Compound  Symmetry  System  Theory  Remark  Surface formation energy [J/m2]  experiment
ordered Cd0.25Hg0.25Zn0.5S (11-20)  P3m1  slab thickness = 7.9 Å  PET-OMAD-S (machine-learned potential)  -  0.3  -
MgSiO3 (magnesium metasilicate)  C2/m  (001) surface, slab thickness = 5.5 Å  SevenNet-0 (machine-learned potential)  -  1.2  -
SrB6 (strontium hexaboride)  Pm-3m  (110) surface, slab thickness = 5.9 Å  SCAN  doubtful: it includes the strain energy of another functional's geometry  3.0  -
SiC (silicon carbide)  P63/mmc  (10-10) surface, slab thickness = 12.4 Å  LDA (VWN)  doubtful: it includes the strain energy of another functional's geometry  3.5  SiC (phase not stated): mean surface energy 2.8 J/m² (ceramic)
YTaSi2 (yttrium tantalum silicide)  Pmc21  (010) surface, slab thickness = 5.3 Å  PBEsol  -  1.8  -
Nb (niobium)  -  (110) surface, slab thickness = 7.0 Å  PBE  -  2.1  Nb (Im-3m): mean surface energy 2.1 J/m² (high temperature, printed temperature unit doubtful)
rutile iridium oxide (001)  -  slab thickness = 9.5 Å  PET-OMat-S (machine-learned potential)  -  2.2  -
L12 TiZn3 (111)  Pm-3m  slab thickness = 8.9 Å  LDA (VWN)  doubtful: it includes the strain energy of another functional's geometry  1.7  -
IrCoSi2 (iridium cobalt silicide)  P21  (001) surface, slab thickness = 13.9 Å  revPBE  doubtful: it includes the strain energy of another functional's geometry  1.5  -
Ti4NbN5  Immm  (001) surface, 7.5 Å film  LDA  doubtful: it includes the strain energy of another functional's geometry  3.3  -
Zr2IrAuSn2 intermetallic  R3m  (11-20) surface, slab thickness = 9.0 Å  r2SCAN  doubtful: it includes the strain energy of another functional's geometry  1.8  -
ordered In0.4Ga0.6P (100)  Imm2  slab thickness = 4.0 Å  PBE+D3(BJ)  doubtful: it includes the strain energy of another functional's geometry  0.7  -